DFT results

Q: What does PBE+D3(BJ) give for wurtzite AlP [P63mc]?
A: The conduction-band effective mass is 0.32 mₑ.

Task: estimate the GLLB-SC result for a sheet of Sc2Se2Te (+0.75% biaxial strain in its plane).
Answer: conduction-band effective mass 0.57 mₑ

Task: estimate the r²SCAN+D3(BJ) result for Al4 S1 Se1 Te2 [P31m].
Answer: conduction-band effective mass 0.55 mₑ

Q: What does DFT (PBE) give for Mg1 O7 Zn6 [C2/m]?
A: The conduction-band effective mass is 0.19 mₑ.

Measurements on Si3N4 (amorphous) find an electron mass of 0.5 m_e (film, approximate value).
Q: What does r2SCAN meta-GGA give for β-Si$_{3}$N$_{4}$ (uniaxial strain ε = -1% along [1$\bar{1}$00])?
A: The conduction-band effective mass is 0.49 mₑ.

Task: estimate the r2SCAN meta-GGA result for ScTaO4 [I41md].
Answer: conduction-band effective mass 0.95 mₑ

Q: What does GFN1-xTB (tight binding) give for a free-standing 2D crystal of Mo2 S3 Se1 (ε$_{xx}$ = +2.4%, other strain components zero, x ∥ shortest lattice vector)?
A: The conduction-band effective mass is 0.53 mₑ.

Q: What does DFT (PBEsol) give for Ge1 Hf5 N8 [Pm] (remark: doubtful)?
A: The conduction-band effective mass is 0.44 mₑ.

Experiment gives SiO2 (amorphous) an electron mass of 0.5 m_e (film, tunnelling effective mass, thermally grown thin oxide, Fowler-Nordheim tunnelling).
Q: What does SCAN give for orthorhombic tridymite (SiO$_{2}$) [C222$_{1}$] (under biaxial strain of +2% in the (001) plane)?
A: The conduction-band effective mass is 0.55 mₑ.

Task: estimate the DFT (PBEsol) result for Hf1 O2 [P3$_{1}$21].
Answer: conduction-band effective mass 0.62 mₑ

Task: estimate the DFT-LDA result for Al7N2P3As2 [Cm] (remark: doubtful).
Answer: conduction-band effective mass 0.30 mₑ

Q: What does DFT (PBE) give for Pb3 S1 Te2 [I4/mmm] (under biaxial strain of +0.8% in the (001) plane)?
A: The conduction-band effective mass is 0.17 mₑ.

Q: What does DFT (PBEsol) give for Hg1 Mg5 S1 Se3 Te2 [Cm] (ε$_{biax}$ = +2.4% in the (100) plane, all other strains zero)?
A: The conduction-band effective mass is 0.15 mₑ.

Task: estimate the PBE+D3 result for Mg3Cd2Zn3O8 [P3m1].
Answer: conduction-band effective mass 0.19 mₑ

Q: What does DFT (PBEsol) give for Ba1 F4 Ni1 [Cmc2$_{1}$] (under uniaxial strain of +1.5% in the [100] direction, other dimensions fixed) (remark: doubtful)?
A: The conduction-band effective mass is 1.67 mₑ.

Q: What does DFT (PBEsol) give for a sheet of Bi2Te2Se (-0.75% biaxial strain in its plane)?
A: The conduction-band effective mass is 0.09 mₑ.